* Si(111):H with one H per top Si, etch step (*Si)SiF3 + H2O2(g) → *Si(OH) + SiF3(OH)(g) (H2O2 breaking the last Si-Si back bond; once the site has reacted with 2 HF), A = 1.15 nm² per surface cell: HSE06-D3(BJ)//r2SCAN+rVV10 with a CCSD(T) cluster correction (remark: not checked against measurements) E_ads of the reactant prior to reaction (more negative = stronger binding) -0.26 eV, reaction energy from the separated reactants to the separated products -5.35 eV, ΔE_rxn (separated reactants → adsorbed products, before desorption) -5.79 eV, E_des of the gaseous product 0.44 eV